First-principles data

Q: What does PBE give for orthorhombic Ta2Nb2C2TeS (Pmm2, #25) ((3,3) superlattice)?
A: The mean distance from S to its 6 nearest neighbours is 2.547 Å.